Computed values

(21-30) 180° domain wall in wurtzite CdS, an IDB* with a kink every 2½ cells, whose step moves those kinks, at -3% biaxial strain across the polar axis by HSE06 on r2SCAN+rVV10 geometries (remark: not checked against measurements; small changes of the gap are unreliable) -> calculated band gap E_g (of a single domain, on the supercell's k-mesh) 2.11 eV, calculated band gap E_g (with the walls, on the supercell's k-mesh) 2.15 eV, VBM energy measured from the VBM of a single domain 0.02 eV, E_c − E_c(single domain) 0.05 eV
rock salt GaN with Si on 6.25% of the cation sites and compensating vacancies on 2.08% of the cation sites, stress-free, one quasi-random Ga44Si3N48 cell by DFT (r2SCAN) (remark: the same calculation in HSE06 missed its lab check) -> calculated band gap E_g (counting any defect levels) 1.28 eV
P42/nmc-phase HfO2 whose cation sites are 6.25% Ca and whose O sites are 3.12% vacant, the vacancies compensating the dopant, clamped to the polar phase's (111) plane at 0% biaxial strain, in its own lowest orientation, one quasi-random Hf30Ca2O62 cell by HSE06 on r2SCAN+rVV10 geometries (remark: not checked against measurements; the tetragonal cell is distorted, and is tetragonal only on average) -> calculated band gap E_g (counting any defect levels) 5.80 eV
In-doped rocksalt Al0.83Sc0.17N with 16.7% of the cation sites substituted, stress-free, one quasi-random Al32Sc8In8N48 cell by r2SCAN+rVV10 (remark: the same calculation in HSE06 missed its lab check) -> calculated band gap E_g (counting any defect levels) 2.73 eV
monoclinic (P21/c) HfO2 with Al on 6.25% of the cation sites and compensating vacancies on 1.56% of the O sites, clamped to the polar phase's (111) plane at +3% biaxial strain, in its own lowest orientation, one quasi-random Hf30Al2O63 cell by r2SCAN+rVV10 (remark: not checked against measurements) -> calculated band gap E_g (counting any defect levels) 4.49 eV
HfO2 in the monoclinic P21/c structure with 1.56% O-site vacancies, uncompensated, clamped to the polar phase's (111) plane at +2% biaxial strain, in its own lowest orientation, Hf32O63 cell by r2SCAN+rVV10 (remark: not checked against measurements) -> calculated band gap E_g (counting any defect levels) 2.11 eV
Ca4Ti3O10 (space group P21/c) by HSE06 on r2SCAN+rVV10 geometries (remark: the Ruddlesden-Popper cell can't hold tilts that may lower it) -> calculated band gap E_g 4.03 eV
5-layer stack of BN in Ab Ba Ac Ca Ac stacking, sites lettered from the bottom, anions in capitals by r2SCAN+rVV10 (remark: not checked against measurements) -> calculated band gap E_g 4.74 eV
Ruddlesden–Popper (RP) compound Ba2ZrO4, (001) film at 0% biaxial strain, space group I4/mmm by DD-PBE0 on r2SCAN+rVV10 geometries (remark: not checked against measurements; functionals give different space groups) -> calculated band gap E_g 5.11 eV
wurtzite AlN with germanium substituted on 12.5% of cation sites and a compensating cation-vacancy concentration of 4.17% of cation sites, stress-free, one quasi-random Al40Ge6N48 cell by DFT-LDA (remark: the same calculation in HSE06 missed its lab check) -> calculated band gap E_g (counting any defect levels) 2.42 eV
antipolar orthorhombic (Pbca) ZrO2, clamped to the polar phase's (001) plane at 0% biaxial strain, in its own lowest orientation by HSE06 on r2SCAN+rVV10 geometries (remark: not checked against measurements) -> calculated band gap E_g 5.50 eV
3-layer stack of WSi2N4 in AbBcBbA CaAbAaC AcCbCcA stacking, sites lettered from the bottom, anions in capitals by optB86b-vdW (remark: not checked against measurements) -> calculated band gap E_g 1.88 eV
Hf0.5Zr0.5O2 with the monoclinic P21/c structure and dual cation substitution by Sc (12.5%) and Nb (12.5%), stress-free, one quasi-random Hf12Zr12Sc4Nb4O64 cell by DFT-LDA (remark: not checked against measurements) -> calculated band gap E_g (counting any defect levels) 2.87 eV
perovskite SrTiO3 supercell of 8 formula units with 1 O replaced by N and another 1 by F, lowest arrangement found, stress-free, space group P1 by HSE06 on r2SCAN+rVV10 geometries (remark: not checked against measurements; its symmetry isn't settled) -> calculated band gap E_g 3.23 eV
tetragonal polymorph of ZrO2 (P42/nmc) with silicon replacing 6.25% of the host cations, clamped to the polar phase's (001) plane at -3% biaxial strain, in its own lowest orientation, one quasi-random Zr30Si2O64 cell by DFT (PBEsol) (remark: not checked against measurements; the tetragonal cell is distorted, and is tetragonal only on average) -> calculated band gap E_g (counting any defect levels) 4.01 eV
HfO2:Mg (Pca2₁, 3.12% cation-site substitution, 1.56% of O sites vacant for charge balance), (001) film at +3% biaxial strain, one quasi-random Hf31MgO63 cell by r2SCAN+rVV10 (remark: not checked against measurements) -> calculated band gap E_g (counting any defect levels) 4.18 eV
(Ga, Ta) co-doped TiO2 in the α-PbO2 structure (4 Ga and 4 Ta on Ti sites per 8 f.u.), lowest arrangement found, stress-free, space group P2/c by HSE06 on r2SCAN+rVV10 geometries (remark: not checked against measurements; the α-PbO2-type cell's phonons weren't tested) -> calculated band gap E_g 5.26 eV
GaN (wurtzite), Y content 16.7% of cation sites, (0001) film at +3% biaxial strain, one quasi-random Ga40Y8N48 cell, lowest unconstrained path found for polarization reversal in 48 formula units by HSE06 on r2SCAN+rVV10 geometries -> calculated band gap E_g (at the transition state) 2.52 eV
perovskite SrHfO3 with 1 Sr for Hf and 1 O vacancy in 8 formula units, lowest arrangement found, stress-free, space group P1 by HSE06 on r2SCAN+rVV10 geometries (remark: not checked against measurements) -> calculated band gap E_g 3.98 eV
(111) SrTiO3/CaHfO3 perovskite SL, 1 and 1 cation planes in turn, stress-free, space group Pc by DD-PBE0 on r2SCAN+rVV10 geometries (remark: not checked against measurements) -> calculated band gap E_g 4.79 eV
perovskite CaTiO3 supercell of 8 formula units with 1 Ti replaced by Al and another 1 by Nb, lowest arrangement found, stress-free, space group P-1 by HSE06 on r2SCAN+rVV10 geometries (remark: not checked against measurements) -> calculated band gap E_g 3.72 eV
m-Hf0.5Zr0.5O2 (space group P21/c) with substitutional Al at 6.25% and Y at 6.25% of cation sites plus charge-compensating vacancies at 3.12% of O sites, stress-free, one quasi-random Hf14Zr14Al2Y2O62 cell by HSE06 on r2SCAN+rVV10 geometries (remark: not checked against measurements) -> calculated band gap E_g (counting any defect levels) 5.25 eV
anatase polymorph of TiO2 doped substitutionally with 2 Ga (for Ti) and interstitially with 2 H per 8 formula units, lowest arrangement found, stress-free, space group P21 by DFT (PBEsol) (remark: not checked against measurements) -> calculated band gap E_g 2.15 eV
4L-MoSe2 (AbA/CaC/AcA/CaC), sites lettered from the bottom, anions in capitals by HSE06 on r2SCAN+rVV10 geometries (remark: not checked against measurements) -> calculated band gap E_g 1.53 eV